Crystal & Symmetry & System & Theory & Remark & Result \\
\hline
orthorhombic V$_2$Ni & Fmmm, orthorhombic & +2% biaxial strain in the (010) plane & DFT (PBEsol) & without LO-TO splitting & top zone-centre optical mode 270 cm⁻¹ \\
hexagonal W$_3$Ta$_2$C$_5$ & P$\bar{6}$m2, hexagonal & on the lattice of W3Mo2C5 & optB86b-vdW & - & near-Fermi-level density of states (DOS, window half-width ≈ 0.2 eV) 0.407 states/eV per atom \\
VZn2 & P6/mmm & - & HSE06 hybrid DFT & not the ground state; doubtful: it includes the strain energy of another functional's geometry & formation energy from the elements 0.14 eV/atom \\
tetragonal GdGaAl$_3$ & I4mm, tetragonal & - & r2SCAN meta-GGA & - & lowest zone-center optical phonon frequency (negative if imaginary) 96.67 cm⁻¹ \\